Simulation summary

An O atom (bonded to 2 In and 1 Ga; 2.30 Å from the defect) at an O vacancy holding one H (charge +1; as H on metal; the missing O was bonded to 2 In and 1 Ga; nearest metals Ga at 1.9 Å, In at 2.0 Å, In at 2.1 Å, Ga at 3.4 Å and In at 3.6 Å) in amorphous InGaO_x (In/Ga = 2/1) was studied in r2SCAN (remark: such values missed their lab check; a learned potential made the glass), where its quadrupole coupling C_Q of ¹⁷O equals 3.63 MHz and its field-gradient asymmetry η equals 0.68.

Within LAK on r²SCAN geometries, an O atom (bonded to 2 In and 2 Zn; 3.26 Å from the defect) at an O vacancy (charge 0; the missing O was bonded to 3 In and 1 Zn; nearest metals In at 1.7 Å, In at 2.1 Å, Zn at 2.4 Å, In at 2.7 Å and Zn at 3.1 Å) in amorphous In-Ga-Zn oxide (In:Ga:Zn = 4:2:3) (remark: such values missed their lab check; a learned potential made the glass; it may ionize in a larger cell) is found to have a quadrupole coupling C_Q of ¹⁷O of 2.12 MHz.

Within r²SCAN+rVV10, cluster of 3 Zn atoms on W(110) (lowest in energy among the heaped or upright isomers) is found to have a shortest Zn-Zn distance within the cluster of 2.44 Å, a shortest distance to a surface W atom of 2.60 Å, a net Bader charge on the cluster of -0.10 e, a net Hirshfeld spin moment on the cluster of 0.0 μB and an adhesion energy against the free cluster frozen in this shape (positive if bound) of 4.75 eV.

the gas-phase dissociation OiPr → iPr + O (parent molecule: isopropoxyl radical) was studied in B2GP-PLYP-D3(BJ)//ωB97X-D3(BJ) (remark: not checked against measurements), where its bond dissociation energy at 0 K equals 3.79 eV.

A Zn atom (bonded to 4 O; 3.66 Å from the defect) at an O vacancy holding one H (charge +1; as H on metal; the missing O was bonded to 1 In, 1 Ga and 2 Zn; nearest metals Ga at 1.7 Å, In at 2.2 Å, Zn at 2.9 Å, Zn at 3.0 Å and Zn at 3.0 Å) in a-InGaZnO (In:Ga:Zn = 3:1:2) was studied in HSE06 on r²SCAN geometries (remark: such values missed their lab check; a learned potential made the glass; includes a lasting rearrangement of the glass), where its quadrupole coupling C_Q of ⁶⁷Zn equals 17.8 MHz.

A defect pair of substitutional Ga and a H interstitial defect in c-Si (charge 0, Cs symmetry, atom: the defect's H, with 1 Si and 1 Ga as neighbours) was studied in r2SCAN, where its on-site force constant (stiffest axis, with all other atoms held) equals 18.7 eV/Å², its on-site force constant (middle axis, with all other atoms held) equals 0.65 eV/Å², its on-site force constant (softest axis, with all other atoms held) equals 0.31 eV/Å² and its harmonic zero-point energy with H less that with D equals 52 meV.

Within HISS, a Fe substitutional on Ga in β-Ga2O3 (C2/m, #12) (Ga site type: 6 × O at mean 2.00 Å, spin polarization 4 μB at q = +1 and 5 μB at q = 0) (remark: the spin is unsure; such values missed their lab check) is found to have a vertical emission energy if radiative (electron capture at charge +1) of 3.29 eV.

the gas-phase abstraction reaction of H atoms with YCl3 to give YCl2 and HCl was studied in r²SCAN-D4//ωB97X-D3(BJ) (remark: the same calculation in ωB97M-V missed its lab check on activation energies; the saddle lies below the separated products), where its activation enthalpy at 298 K (from separated reactants, doublet path) equals 46.4 kJ/mol.

the gas-phase silylation TS for Pt(CH2CHCH2)2 + Si2H6 → Pt(CH2CHCH2)(SiH3) + SiH3CH2CHCH2 (singlet PES, step 2/2) was studied in ωB97X-D3(BJ), where its magnitude of the imaginary frequency equals 233 cm-1, its Pt-Si distance (additional bond between the two reactants) equals 2.46 Å, its Pt-Si Mayer bond order (additional bond between the two reactants) equals 0.52, its C-Si distance (additional bond between the two reactants) equals 3.08 Å, its C-Si Mayer bond order (additional bond between the two reactants) equals 0.15 and its total Hirshfeld charge on the first reactant's atoms equals 0.25 e.

Within ωB97M(2)//PBE0-D3(BJ), the gas-phase reaction RuCpEt(CO)2 + H2O → RuCp(OH)(CO)2 + C2H6 (remark: not checked against measurements; the barrier from the reactants' complex may be much higher) is found to have an activation enthalpy at 298 K (one step, from separated reactants) of 221.3 kJ/mol.

NbNiP2 (Pnma, #62) (DFT-r2SCAN optimised structure, b_0 < a_0 < c_0) was studied in r2SCAN, where its product ρλ of resistivity and mean free path (constant mean free path, along a) equals 22.0 ×10⁻¹⁶ Ω m², its product ρλ of resistivity and mean free path (constant mean free path, along b) equals 25.9 ×10⁻¹⁶ Ω m², its product ρλ of resistivity and mean free path (constant mean free path, along c) equals 30.3 ×10⁻¹⁶ Ω m² and its product ρλ of resistivity and mean free path (constant mean free path, from the conductivity's mean over directions) equals 25.6 ×10⁻¹⁶ Ω m².

the gas-phase dissociative ionization e⁻ + SnCl(OEt) → SnCl⁺ + OEt + 2 e⁻ was studied in PBE0-D3(BJ)//ωB97X-D3(BJ) (remark: not checked against measurements; a structure keeps a stray imaginary mode), where its thermochemical threshold energy at 0 K equals 10.45 eV.

A surface O atom (bonded to Si, and to Ta of the adsorbate; 0.3 Å below the adsorbate-free surface's top heavy atom) beside the adsorbed product of the step O-TaCl4* + AlMe3 → O-TaMeCl3* + AlMe2Cl (earlier: TaCl5 binds at O-H and loses Cl as HCl) on α-cristobalite SiO2(101) with 4.9 single silanols per nm² (coverage 0.61 per nm²) was studied in r²SCAN ΔSCF on r²SCAN+rVV10 geometries (remark: its lab check passed, but had no case like this; the product may have lower forms), where its core-level O 1s binding energy (from the vacuum level of the adsorbate-free surface, calibrated to one measured line) equals 537.76 eV, its core-level O 1s binding-energy shift (relative to the substrate's own line) equals -0.21 eV, its initial-state part of the O 1s shift (relative to the substrate's own line) equals 0.74 eV and its final-state (screening) part of the O 1s shift (relative to the substrate's own line) equals -0.95 eV.

Within rev-vdW-DF2//r²SCAN+rVV10, the reaction HfCp(NMe2)3 → Hf(C5H5)(NMe2)2* + NMe2* (HfCp(NMe2)3 = (cyclopentadienyl)tris(dimethylamido)hafnium) at a full inhibitor layer of ethanethiol (bound by EtSH → C2H5S* + ½ H2; 6.3 per nm²), less one molecule per cell, on bare Ru(0001) (1.57 nm² cell) (remark: not checked against measurements; from a constrained structure, not a true saddle) is found to have a transition-state energy (relative to the separated reactants) of 4.19 eV, an activation barrier (from the adsorbed state) of 4.78 eV and a shift of the transition-state energy by the inhibitor (inhibited less uninhibited surface, each at its best site) of 5.97 eV.

Within rev-vdW-DF2, RhCp(CO)2 adsorbed on Rh(111) precovered with 3.8 NH per nm² (surface cell area 1.57 nm²) is found to have a net Bader charge on the adsorbate of -0.25 e, a work function change on adsorption of -0.07 eV and a highest harmonic wavenumber of the adsorbate of 3160 cm-1.

Within LAK, C_O in W(001)/o-Hf0.5Zr0.5O2/W(001) (in the interfacial atomic layer of the electrode at interface 1, 2 Hf and 1 W nearest neighbours, areal density 7.5×10¹³ cm⁻²) (remark: one site in one model; the defect moves or rebonds away from this site) is found to have a Bader charge of the C atom of -1.94 e.